Calculated properties

| crystal | space group | case | theory | γ<sub>surf</sub> [J/m²] |
|---|---|---|---|---|
| TiIrGa5 | P4/mmm | (112) surface | r²SCAN | 0.90 |
| BeB<sub>2</sub>O<sub>4</sub> | I-4, no. 82 | (1 0 3) facet | r²SCAN | 1.35 |
| Ir<sub>4</sub>SnSb<sub>3</sub> | R3, no. 146 | (3-2-12) facet | r²SCAN | 0.78 |
| ScTaGe | P-62m | (30-31) surface | r²SCAN | 1.91 |